First-principles data

compound	case	functional	remark	result
bimolecular gas-phase abstraction step CH3 + WOF4 → CH3F + WOF3	-	transition-state theory with Eckart tunneling on ωB97M-V//ωB97X-D3(BJ)	not checked against measurements; strong spin-orbit coupling is left out	log10 of the rate constant in cm³ molecule⁻¹ s⁻¹ (100 °C, high-pressure limit) -25.5; log10 of the rate constant in cm³ molecule⁻¹ s⁻¹ (200 °C, high-pressure limit) -22.8; log10 of the rate constant in cm³ molecule⁻¹ s⁻¹ (300 °C, high-pressure limit) -20.9; log10 of the rate constant in cm³ molecule⁻¹ s⁻¹ (400 °C, high-pressure limit) -19.6
gas-phase protolytic ligand exchange between Al(CH3)3 and CH3CH(CH3)OH forming Al(CH3CH(CH3)O)(CH3)2 and CH4	-	transition-state theory with Eckart tunneling on CCSD(T)//ωB97X-D3(BJ)	the same calculation in ωB97M-V missed its lab check on rates; overstated, as the saddle lies below the reactants	log10 of the rate constant in cm³ molecule⁻¹ s⁻¹ (100 °C, high-pressure limit) -12.6; log10 of the rate constant in cm³ molecule⁻¹ s⁻¹ (200 °C, high-pressure limit) -13.1; log10 of the rate constant in cm³ molecule⁻¹ s⁻¹ (300 °C, high-pressure limit) -13.4; log10 of the rate constant in cm³ molecule⁻¹ s⁻¹ (400 °C, high-pressure limit) -13.6
bimolecular gas-phase abstraction step CH3 + RhCl3 → CH3Cl + RhCl2	-	transition-state theory with Eckart tunneling on CCSD(T)//ωB97X-D3(BJ)	not checked against measurements; in ωB97M-V at 300 °C it's limited by collisions, so only an upper bound; a ground state's spin is unsure; needs a change of spin, so may be far slower; overstated, as the saddle lies below the reactants; its basis overbinds saddles with such heavy atoms, so the barrier is probably too low	log10 of the rate constant in cm³ molecule⁻¹ s⁻¹ (100 °C, doublet path, high-pressure limit) -9.2; log10 of the rate constant in cm³ molecule⁻¹ s⁻¹ (200 °C, doublet path, high-pressure limit) -9.2; log10 of the rate constant in cm³ molecule⁻¹ s⁻¹ (300 °C, doublet path, high-pressure limit) -9.1; log10 of the rate constant in cm³ molecule⁻¹ s⁻¹ (400 °C, doublet path, high-pressure limit) -9.1
exchange reaction Rh(CH2CHCH2)3(g) + AlCl3(g) → Rh(CH2CHCH2)2Cl(g) + Al(CH2CHCH2)Cl2(g)	-	transition-state theory with Eckart tunneling on ωB97M-V//ωB97X-D3(BJ)	not checked against measurements; in ωB97M-V at 300 °C it's limited by the products' separation, so only an upper bound; overstated, as the saddle lies below the reactants	log10 of the rate constant in cm³ molecule⁻¹ s⁻¹ (100 °C, high-pressure limit) -20.3; log10 of the rate constant in cm³ molecule⁻¹ s⁻¹ (200 °C, high-pressure limit) -17.6; log10 of the rate constant in cm³ molecule⁻¹ s⁻¹ (300 °C, high-pressure limit) -15.8; log10 of the rate constant in cm³ molecule⁻¹ s⁻¹ (400 °C, high-pressure limit) -14.6
gas-phase reaction HfI4 + Si(NH2)(OSiH3)3 → Hf(NH2)I3 + SiI(OSiH3)3	second reactant: a molecular model of an amino group on oxide; surface modeled: silicon oxynitride	transition-state theory with Eckart tunneling on ωB97M-V//ωB97X-D3(BJ)	not checked against measurements; the pair has a much lower bound form, so the molecule may stay on the site instead; another of the model's groups binds in the highest saddle, which may lie too low	log10 of the rate constant in cm³ molecule⁻¹ s⁻¹ (100 °C, high-pressure limit) -20.4; log10 of the rate constant in cm³ molecule⁻¹ s⁻¹ (200 °C, high-pressure limit) -19.8; log10 of the rate constant in cm³ molecule⁻¹ s⁻¹ (300 °C, high-pressure limit) -19.4; log10 of the rate constant in cm³ molecule⁻¹ s⁻¹ (400 °C, high-pressure limit) -19.1
gas-phase reaction NH3 + cyclo[OSiH2OSiH2OSiH2OSiH2] → NH2SiH2OSiH2OSiH2OSiH2OH	second reactant: a molecular model of a siloxane ring of four Si; surface modeled: silica	transition-state theory with Eckart tunneling on PBE0-D3(BJ)//ωB97X-D3(BJ)	not checked against measurements	log10 of the rate constant in cm³ molecule⁻¹ s⁻¹ (100 °C, high-pressure limit) -30.1; log10 of the rate constant in cm³ molecule⁻¹ s⁻¹ (200 °C, high-pressure limit) -26.6; log10 of the rate constant in cm³ molecule⁻¹ s⁻¹ (300 °C, high-pressure limit) -24.2; log10 of the rate constant in cm³ molecule⁻¹ s⁻¹ (400 °C, high-pressure limit) -22.6
formation of Mo(OH)2Cl3 from MoOCl3 and H2O via gas-phase addition	-	transition-state theory with Eckart tunneling on PW6B95-D3(BJ)//ωB97X-D3(BJ)	not checked against measurements; may be far slower at low pressure	log10 of the rate constant in cm³ molecule⁻¹ s⁻¹ (100 °C, high-pressure limit) -24.5; log10 of the rate constant in cm³ molecule⁻¹ s⁻¹ (200 °C, high-pressure limit) -22.4; log10 of the rate constant in cm³ molecule⁻¹ s⁻¹ (300 °C, high-pressure limit) -21.0; log10 of the rate constant in cm³ molecule⁻¹ s⁻¹ (400 °C, high-pressure limit) -19.9
gas-phase ligand exchange Pt(acac)2 + AlCl3 → Pt(acac)Cl + Al(acac)Cl2	acac: acetylacetonate	transition-state theory with Eckart tunneling on ωB97M-V//ωB97X-D3(BJ)	not checked against measurements; the pair may be trapped as a complex	log10 of the rate constant in cm³ molecule⁻¹ s⁻¹ (100 °C, high-pressure limit) -17.0; log10 of the rate constant in cm³ molecule⁻¹ s⁻¹ (200 °C, high-pressure limit) -16.6; log10 of the rate constant in cm³ molecule⁻¹ s⁻¹ (300 °C, high-pressure limit) -16.4; log10 of the rate constant in cm³ molecule⁻¹ s⁻¹ (400 °C, high-pressure limit) -16.1